First-principles data

Q: What does DFT-r2SCAN give for Ti2ZrGe [Cmcm]?
A: The density of states at the Fermi energy is 0.69 per eV per atom.

Task: estimate the r2SCAN+U result for VP4O12 [C2/c].
Answer: magnetic moment per atom 0.06 Bohr magnetons per atom

Task: estimate the DFT-r2SCAN result for Zn5Pd2 [C2/c].
Answer: mean atoms-in-molecules (AIM) charge on Pd -0.61 e and mean atoms-in-molecules (AIM) charge on Zn 0.24 e

Task: estimate the DFT-r2SCAN result for Ni4La2Ge3P [P-4m2].
Answer: mean Bader basin volume V_Bader of La 20.2 Å³, mean Bader basin volume V_Bader of Ni 14.0 Å³, mean Bader basin volume V_Bader of Ge 17.8 Å³ and mean Bader basin volume V_Bader of P 17.4 Å³

Q: What does DFT-r2SCAN give for the 99Ru Mössbauer spectrum of RuSbO4 [I41md]?
A: The δ(Ru) relative to metallic Ru is -0.55 mm/s, the e²qQ for Ru is -0.96 mm/s, the principal EFG component V_zz at the Ru site is -12.4 ×10²¹ V/m² and the ruthenium electric field gradient (EFG) asymmetry parameter is 0.69.

Q: What does DFT-HSE06 give for HgSb4Se7 [P-3m1]?
A: The calculated direct band gap is 0.33 eV, the calculated fundamental gap including spin–orbit effects is 0.24 eV and the calculated minimum vertical band gap in the presence of SOC is 0.24 eV.

Task: estimate the r2SCAN+rVV10 result for TlCsAs [C2/m].
Answer: mean Bader basin volume V_Bader of Cs 40.6 Å³, mean Bader basin volume V_Bader of Tl 36.8 Å³ and mean Bader basin volume V_Bader of As 34.3 Å³

Q: What does DFT-r2SCAN give for Al5Ag7La [Imm2]?
A: The real part of the relative permittivity at 633 nm is -11 and the imaginary relative permittivity (2nk) at 633 nm is 23.

Q: What does DFT-r2SCAN give for GaZn2Pt3 [Cmmm]?
A: The 5d orbital population per Pt atom (occupied states) is 9.2, the occupied Pt 5d band centre relative to E_F is -3.86 eV, the 3d orbital population per Zn atom (occupied states) is 10, the occupied Zn 3d band centre relative to E_F is -7.74 eV, the 4s orbital population per Ga atom (occupied states) is 1.2 and the occupied Ga 4s band centre relative to E_F is -8.10 eV.

Task: estimate the DFT-r2SCAN result for MgY2LaN [P4/mmm].
Answer: ρλ along the worst axis 22.2 ×10⁻¹⁶ Ω m²

Q: What does DFT-r2SCAN give for SnMn4Hf [F-43m]?
A: The interband part of Im ε(ω) at a photon energy of 3 eV is 16 and the interband part of Im ε(ω) at a photon energy of 5 eV is 8.7.

Task: estimate the DFT-r2SCAN result for In3PdMg3 [P6_3/mmc].
Answer: average volume per atom 21.3 Å³/atom

Q: What does DFT-r2SCAN give for K2CuC2O6 [Fdd2]?
A: The N_V (300 K) is 1.1e+21 cm⁻³, the E(VB) − E(VB−1) in the spin channel of the valence-band maximum is 0.00 eV and the energy offset to the valence-band maximum of the other spin channel is 0.26 eV.

Task: estimate the r2SCAN + SOC result for LiMnO4 (lithium permanganate) [Cmcm].
Answer: spin-splitting energy ΔE (VB) 0.00 meV, linear-in-k valence-band spin-splitting parameter 0.00 eV Å, spin-orbit-induced spin splitting in the conduction band 0.00 meV and CB spin-splitting coefficient α 0.00 eV Å

Task: estimate the r2SCAN+rVV10 result for Ce2(C3H2O6)3·6H2O [R32].
Answer: C11 61.7 GPa, C12 39.7 GPa, C13 29.7 GPa, C33 41.8 GPa, C44 23.4 GPa and C14 -6.6 GPa

Task: estimate the DFT-r2SCAN result for In4NiYb [Cmcm].
Answer: real part of the relative permittivity at 633 nm -9.0 and imaginary relative permittivity (2nk) at 633 nm 27